Simulation summary

## monoclinic HfO₂, Sr_Hf-Ta_Hf associate
HSE06 results
binding energy for EF at midgap (positive if bound): 0.63 eV
binding energy for EF at the CBM (positive if bound): -0.27 eV